First-principles data

Calculations on monoclinic LiAlGe2P4 (Pc, no. 7) with DFT (r2SCAN) yield a density of 3.10 g/cm³ and a cohesive energy of 3.66 eV/atom.

Calculations on monoclinic ordered YGe0.5Si0.5 (P21/m, no. 11) with DFT (r2SCAN) yield a density of 5.20 g/cm³, an energy above competing phases of 7 meV/atom, a cohesive energy of 5.13 eV/atom and a states at Fermi level of 0.46 per eV per atom.

With r2SCAN+rVV10, we obtain for monoclinic (CH4)12(CSe2) (C2, no. 5) a density of 0.97 g/cm³, an energy above competing phases of 34 meV/atom and a cohesive energy of 3.66 eV/atom.

With DFT (r2SCAN), we obtain for tetragonal CoFe4Se4 (I4/m, no. 87) a density of 6.50 g/cm³, an energy above competing phases of 88 meV/atom, a cohesive energy of 4.02 eV/atom and a states at Fermi level of 0.05 per eV per atom.

Calculations on rhombohedral ordered In0.5Ga0.5Te (R3m, no. 160) with r2SCAN+rVV10 yield a density of 5.50 g/cm³, an energy above competing phases of 25 meV/atom and a cohesive energy of 3.06 eV/atom.

With r2SCAN+rVV10, we obtain for monoclinic Cs2ZrSnTe4 (P2/m, no. 10) a density of 5.44 g/cm³, an energy above competing phases of 21 meV/atom, a cohesive energy of 3.63 eV/atom and a states at Fermi level of 0.03 per eV per atom.

Calculations on ZrPtSn (F-43m) with vdW-DF3-opt2 yield a density of 10.41 g/cm³ and an energy above competing phases of -180 meV/atom.

With DFT (r2SCAN), we obtain for orthorhombic Co2Ru (Cmcm, no. 63) a density of 10.42 g/cm³, a cohesive energy of 5.06 eV/atom and a states at Fermi level of 1.026 per eV per atom.

Calculations on orthorhombic Sn2GeO6 (Pbcn, no. 60) with DFT (r2SCAN) yield a density of 6.87 g/cm³, an energy above competing phases of 33 meV/atom and a cohesive energy of 4.87 eV/atom.

With DFT (r2SCAN), we obtain for cubic Ba2Pd6Si (Fm-3m, no. 225) a density of 8.79 g/cm³, a cohesive energy of 4.30 eV/atom and a states at Fermi level of 0.352 per eV per atom.

Calculations on trigonal IrCuGa3 (P3m1, no. 156) with DFT (r2SCAN) yield a density of 9.94 g/cm³, an energy above competing phases of 4 meV/atom, a cohesive energy of 4.25 eV/atom and a states at Fermi level of 0.20 per eV per atom.

Calculations on orthorhombic YCo2Ga (Pmma, no. 51) with DFT (r2SCAN) yield a density of 6.96 g/cm³, an energy above competing phases of 38 meV/atom, a cohesive energy of 4.45 eV/atom and a states at Fermi level of 0.62 per eV per atom.

Calculations on monoclinic LiNi4CoO6 (C2/m, no. 12) with r2SCAN+rVV10 yield a density of 6.37 g/cm³, an energy above competing phases of 37 meV/atom and a cohesive energy of 4.98 eV/atom.

Calculations on rhombohedral ScHfC2 (R-3m, no. 166) with DFT (r2SCAN) yield a density of 8.13 g/cm³, an energy above competing phases of 128 meV/atom, a cohesive energy of 7.14 eV/atom and a states at Fermi level of 0.46 per eV per atom.

Calculations on rhombohedral Y2ScO3(OH)Se (R-3m, no. 166) with r2SCAN+rVV10 yield a density of 4.91 g/cm³, an energy above competing phases of 99 meV/atom and a cohesive energy of 6.35 eV/atom.

Calculations on cubic TaNbWOs (F-43m, no. 216) with DFT (r2SCAN) yield a density of 16.46 g/cm³, an energy above competing phases of 4 meV/atom, a cohesive energy of 7.90 eV/atom and a states at Fermi level of 0.25 per eV per atom.